* tetragonal Al2BiLaO6 (P4/nbm): RPBE (remark: doubtful: it includes the strain energy of another functional's geometry) E − E(I-42m ordering) 3.859 meV atom⁻¹
* orthorhombic ordered ZnSe0.5Te0.25S0.25 (Amm2): HSE06 (remark: doubtful: it includes the strain energy of another functional's geometry) E − E(I-42m ordering) 20.59 meV atom⁻¹
* orthorhombic ordered Hf0.75Zr0.25O2 (Amm2): PW91 (remark: doubtful: it includes the strain energy of another functional's geometry) E − E(I-42m ordering) -0.116 meV atom⁻¹